DFT results

Task: estimate the DD-r2SCAN result for a V_O-Ga_Zn pair in IGZO (InGaZnO4) in P2/m, #10 (cation-ordered structure, O site coordinated by 3 In + 1 Zn (mean distance 2.12 Å), total magnetic moment 0 μB for q = +3 and 1 μB for q = +2) (remark: one charge is never the lowest (negative U); the pair isn't bound at some charges; such values missed their lab check).
Answer: reorganization energy in charge state +3, from the optimized geometry of charge state +2 1.04 eV, Huang–Rhys factor in charge state +3, starting from the geometry of charge state +2 39, effective mode energy in charge state +3, one-dimensional +3/+2 configuration coordinate 22 meV, effective mode energy in charge state +2, one-dimensional +3/+2 configuration coordinate 21 meV and emission bandwidth at 0 K for hole capture by a center of charge +2 0.45 eV

Task: estimate the scalar-relativistic r2SCAN result for an isolated pair of neutral Te and I atoms (lowest electronic state found, relative to the separate atoms) (remark: not checked against measurements).
Answer: interaction potential at an internuclear distance of 0.8 Å 790.9 eV, interaction potential at an internuclear distance of 0.9 Å 505.6 eV, interaction potential at an internuclear distance of 1 Å 325.4 eV, interaction potential at an internuclear distance of 1.1 Å 213.8 eV, interaction potential at an internuclear distance of 1.2 Å 143.9 eV and interaction potential at an internuclear distance of 1.3 Å 98.60 eV

Task: estimate the rev-vdW-DF2 result for Al(CH3)2ClI* → Al(CH3)2I* + Cl* on the Al-terminated Al3Ta(110) surface (remark: an earlier saddle may be higher).
Answer: TS Al···Cl distance (bond cleavage) 3.89 angstrom, magnitude of the TS imaginary frequency with the slab atoms held fixed 23 cm⁻¹, net adsorbate charge at the transition state from Bader analysis -1.06 e and zero-point energy contribution to the forward activation barrier -0.02 eV

Q: What does PBEsol (partly with r2SCAN force constants) + T-matrix and Boltzmann transport give for Au_Si in 4H-silicon carbide (4H structure, defects on Si(h) at 1 × 10²⁰ cm⁻³, charge -1, 2 unpaired spins, phonon scattering by carriers excluded, 300 K, BTE-RTA) (remark: the same calculation in r2SCAN missed its lab check on dopants that give free carriers; the defect's scattering is probably a little low; leaves out scattering by the defect's spin or reorientation; from a small supercell, whose images affect the defect strongly; rough, as its distortion may be an artifact of one k-point; the force constants are rough; sensitive to a small gap between the defect's levels)?
A: The phonon frequency at 50% cumulative lattice thermal conductivity is 5.6 THz and the phonon mean free path at 50% cumulative thermal conductivity is 72 nm.

Task: estimate the HSE06-D3(BJ)//r2SCAN+rVV10 result for the etch step (*Si)3SiH + Cl2(g) → (*Si)3SiCl + HCl(g) (Cl2 replacing H) on Si(111):H with one H per top Si (surface area of 1.15 nm² per cell) (remark: r2SCAN+rVV10 missed its lab check on barriers; a lower path may exist).
Answer: activation barrier relative to the adsorbed state 0.51 eV, energy of the TS referenced to the separated reactants 0.26 eV, energy barrier of the back reaction from the adsorbed products 3.19 eV and overall energy barrier, desorption included (largest energy rise from any state to any later state) 0.51 eV

Task: estimate the PBEsol at r2SCAN's lattice result for C on O's site next to Nb on Hf's site in monoclinic HfO2 in P21/c (charge -1, at a 4-fold site of O, C1 symmetry, local vibrational mode: the only one, mainly a stretch of Nb-C) (remark: its lab check passed, but had no case like this).
Answer: ω_harm 887 cm⁻¹

Q: What does r2SCAN+rVV10 give for the reaction O-H* + RuO4 → O-RuO3(OH)* at a full inhibitor layer of (dimethylamino)trimethylsilane (bound by SiMe3(NMe2) + H* → SiC3H9* + C2H7N; 2.8 per nm²) on non-crystalline SiO2 with 4.1 surface OH groups per square nanometer (A = 1.45 nm² per cell) (remark: not checked against measurements; one patch of a glass that a learned potential made; the slab has a lower form)?
A: The transition-state energy referenced to the reactants at infinite separation is 1.41 eV, the activation energy from the adsorbed state is 1.86 eV, the shift of the transition-state energy by the inhibitor, inhibited less uninhibited surface, each at its best site is 0.78 eV and the final-state energy with products adsorbed, relative to reactants at infinite separation is 1.19 eV.

Q: What does optB88-vdW//rev-vdW-DF2 give for the reaction Ru(tmm)(CO)* → Ru(tmm)* + CO* on Ru(0001) (tmm: trimethylenemethane) (remark: this method puts whole depositions too far uphill)?
A: The reaction energy with each species adsorbed separately is 0.21 eV.

Q: What does a collision-limit estimate on r2SCAN-D4//PBE0-D3(BJ) with Lindemann falloff give for the gas-phase reaction SiH(CH3)3 → Si(CH3)3 + H (remark: not checked against measurements)?
A: The log₁₀ k_ub (s⁻¹), upper bound at T = 300 °C and p(N2) = 100 Pa is -17.3.

Q: What does r2SCAN-D4//ωB97X-D3(BJ) give for gaseous Ir(CO) (name: carbonyliridium) (remark: not checked against measurements; includes a large, rough spin-orbit shift)?
A: The electron affinity at the fixed neutral geometry is 1.12 eV, the AEA is 1.28 eV and the anion vertical electron detachment energy (VEDE) is 1.29 eV.

Task: estimate the ωB97M(2)//PBE0-D3(BJ) result for the gas-phase reaction Lu(NEtMe)3 → Lu(NHMe)(NEtMe)2 + C2H4 (remark: not checked against measurements).
Answer: enthalpy change of the reaction at 298 K 88.0 kJ/mol

Q: What does LAK on r2SCAN geometries give for a Ga atom (bonded to 4 O at 1.83 to 1.87 Å) (the higher in coupling of 2 such) in amorphous GaZnO_x (Ga/Zn = 1/1) (pristine structure from quench run 2) (remark: such values missed their lab check; a learned potential made the glass; the sign means little, as η is near 1)?
A: The nuclear quadrupole coupling constant C_Q of ⁷¹Ga is -6.6 MHz.